First-principles data

According to r2SCAN, an Ru atom occupying an Mo site in amorphous Mo2C (averaged over sites) (remark: not checked against measurements; a learned potential made the glass; sites were chosen for an easy hop of the host's atom) has an activation barrier for a jump into an adjacent vacant Mo site of 0.87 eV. According to PBEsol on r²SCAN geometries, an Ta atom occupying an Mo site in amorphous MoN (averaged over sites) (remark: not checked against measurements; a learned potential made the glass; sites were chosen for an easy hop of the host's atom) has an activation barrier for a jump into an adjacent vacant Mo site of 0.99 eV.